PBE gives Hf2TiZrO8 (space group P-42m) a formation energy per atom of -3.31 eV/atom.
In the lab, undoped LiNbO3 (R3c) shows an optical gap of 3.9 eV (single crystal). HSE06 predicts that Co substituting for Li in LiNbO3 (space group C2/m) (1 in 6) (remark: doubtful) has a calculated largest spacing between adjacent energy levels near the Fermi level of 1.308 eV.
WC gives WCrN2 (space group P3m1) (remark: doubtful) a density of states within about 0.4 eV of the Fermi energy of 0.583 states/eV per atom.
MACE-MPA-0 (machine-learned potential) predicts that Mg2CdPr (space group Fm-3m) has a Hill-averaged shear modulus GH of 27.50 GPa, a Hill-averaged Young's modulus of 67.68 GPa, a C11 of 68.76 GPa, a C12 of 28.42 GPa, a C44 of 33.85 GPa and a highest phonon frequency at q = 0 for the cell used in the calculation of 214.0 cm⁻¹.